Calculated properties

[r2SCAN] interstitial H near the interface of nitrided SiO2 on the polar faces of 4H-SiC, 4.7 Å into the 4H-SiC from interface 2, the C face, (000-1), of 4H-SiC against nitrided SiO2, bonded to 1 C at charge +1, bonded to 4 Si at charge -1 (remark: one site in one model; a metastable level in HSE06; the same calculation in HSE06 missed its lab check): thermodynamic transition level ε(+1/0) relative to the 4H-SiC valence band maximum = 1.89 eV